HISS gives N vacancy close to the Al0.25Ga0.75N(0001)/Al2O3 interface (3.5 Å into Al0.25Ga0.75N from interface 2, N-face Al0.25Ga0.75N (000-1) / Al2O3, 4-fold Ga coordination) (remark: one site in one model; not converged with the cell's size; the same calculation in HSE06 missed its lab check) a +3/+1 trap level above the Al0.25Ga0.75N valence band edge of 1.53 eV.

TASK predicts that a dangling bond on a Si atom bonded to three N, with F added, near the interface of Si3N4 on the polar orientations of Al0.25Ga0.75N (interface 2, Al0.25Ga0.75N (000-1) (N face)/amorphous Si3N4, d = 1.0 Å into the Si3N4) (remark: one site in one model; one charge is only metastable; the glass itself may hold the carrier; a lower structure may be missing; the carrier is trapped on other atoms nearby; the same calculation in HSE06 missed its lab check) has a +1/0 trap level above the Al0.25Ga0.75N valence band edge of 0.23 eV.

hybrid DFT (HSE06) predicts that an Al vacancy in the interfacial region of pseudomorphic Al0.25Ga0.75N on GaN(0001) (depth 1.6 Å in Al0.25Ga0.75N from interface 1, GaN Ga-face (0001) contacting Al0.25Ga0.75N, bonded to 4 N) (remark: one site in one model; this method missed its lab check) has a -1/-2 trap level above the Al0.25Ga0.75N valence band edge of 1.99 eV, a conduction band minimum of Al0.25Ga0.75N minus the (-1/-2) charge transition level of 1.73 eV, a -2/-3 trap level above the GaN valence band edge of 2.12 eV, a conduction band minimum of GaN minus the (-2/-3) charge transition level of 1.09 eV, a -2/-3 trap level above the Al0.25Ga0.75N valence band edge of 2.32 eV and a conduction band minimum of Al0.25Ga0.75N minus the (-2/-3) charge transition level of 1.39 eV.

hybrid DFT (HSE06) gives an Al vacancy near the interface of SiO2 deposited on the polar faces of Al0.25Ga0.75N (5.8 Å deep in Al0.25Ga0.75N, measured from interface 1 (metal-polar (0001) face of Al0.25Ga0.75N against SiO2), 4 N neighbours) (remark: one site in one model; a metastable level; the defect moves or rebonds away from this site; not converged with the cell's size; a broken-symmetry spin state; this method missed its lab check) a +2/+1 trap level above the Al0.25Ga0.75N valence band edge of 1.45 eV, a conduction band minimum of Al0.25Ga0.75N minus the (+2/+1) charge transition level of 2.27 eV, a thermodynamic charge-state transition energy (+2/+1) measured from the valence band top of amorphous SiO2 of 2.34 eV and a trap level (+2/+1) below EC of a-SiO2 of 5.13 eV.